First-principles data

* C5Si2TiV2 (space group P3m1): MS1 DOS within ~0.2 eV of E_F 0.347 states/eV per atom
* Ca2Pt2Zn (space group Immm): HISS+SOC DOS within ~0.2 eV of E_F 0.297 states/eV per atom
* PtCu5Co4 (space group P3m1): HSE06 DOS within ~0.2 eV of E_F 0.298 states/eV per atom, spin polarisation near the Fermi level -23.53 %, maximum spin magnetic moment on a single atom 2.123 Bohr magnetons
* Ni4RhTa (space group F-43m), ε_biax = +2% in the (111) plane: HSE06 DOS within ~0.2 eV of E_F 0.633 states/eV per atom, energy difference ΔE with respect to the unstrained lattice 12.33 meV/atom, average of the two in-plane principal stresses (tension taken as positive) 7.886 GPa
* As3AuCa2Cu4 (space group P-4m2), ε_biax = +1.2% in the (001) plane: r2SCAN DOS within ~0.2 eV of E_F 0.314 states/eV per atom, average of the two in-plane principal stresses (tension taken as positive) 1.083 GPa
* In2NbBr6 (space group C2/m): PBEsol DOS within ~0.2 eV of E_F 0.914 states/eV per atom
* L12 Cu3Pd (space group Pm-3m), -1% axial strain in the [001] direction: mBEEF DOS within ~0.2 eV of E_F 0.371 states/eV per atom, average v_F 7.137 10⁵ m/s
* Ti3Ni2Si3Ge (space group Cm), on the lattice of Hf3Ni2Si3Ge: HSE06 DOS within ~0.2 eV of E_F 0.397 states/eV per atom
* AlNZr3 (space group Cmcm), +1.5% axial strain in the [001] direction: HSE06 DOS within ~0.2 eV of E_F 0.379 states/eV per atom, energy difference ΔE with respect to the unstrained lattice 2.684 meV/atom, longitudinal stress in uniaxial tension (+) or compression (−) 3.197 GPa
* Au3CuLa4 (space group Pmm2), keeping the La4Ir3Cu lattice: optB88-vdW DOS within ~0.2 eV of E_F 0.858 states/eV per atom
* CdCeCu2 (space group P6_3/mmc): MS1 (remark: doubtful: the average over energy may be far from the value at the Fermi level itself, and can even change the other way) DOS within ~0.2 eV of E_F 1.281 states/eV per atom
* AgF6TlV (space group F-43m), ε_biax = -4.5% in the (111) plane: r2SCAN (remark: doubtful: the run may have ended in a false, metastable or unconverged electronic or spin state) DOS within ~0.2 eV of E_F 0.912 states/eV per atom, energy difference ΔE with respect to the unstrained lattice 5.793 meV/atom